DFT results

DFT-r2SCAN predicts that Zr2CoGe (P21/m, no. 11) (+0.5% (010) biaxial strain) has a longest distance from Zr to its first shell of neighbours of 3.061 Å and a strain normal to the (010) plane of -0.555 %.
DFT-r2SCAN gives ZrSi2 (Cmcm) (+1.5% uniaxial strain along [100]) a longest distance from Zr to its first shell of neighbours of 2.994 Å and a mean transverse strain of -0.396 %.